DFT results

At the r2SCAN+rVV10 level, H2O adsorbed on a full inhibitor layer of butanoic acid (bound by nPrCOOH → C4H7O* + O* + ½ H2; 4.0 per nm²) on clean (110) surface of tungsten (lateral cell area: 1.48 nm²) shows a minimum O(molecule)–W(surface) distance of 2.43 Å, a minimum H(molecule)–O(surface) distance of 1.91 Å and a net Bader charge on the adsorbed molecule of 0.04 e.